Computed values

[HSE06] YLu5Ru4Ni2 (I4/mmm): DOS within ~0.4 eV of EF = 0.364 states/eV per atom, mixing energy relative to Y3Ru2Ni and Lu3Ru2Ni in the P4/mmm structure = 2.978 meV atom⁻¹
[v2-sregTM] Sr4Ir2NiPtGa8 (Cm): DOS within ~0.4 eV of EF = 0.487 states/eV per atom
[optPBE-vdW] Nb5Se2 (I4/mmm), Ta at the Nb position (8-fold site), 1 of 25 replaced: DOS within ~0.4 eV of EF = 0.738 states/eV per atom
[MS-PBEl] A15 Mo3Ir, Hf at the Mo position, 1 of 24 replaced: DOS within ~0.4 eV of EF = 1.053 states/eV per atom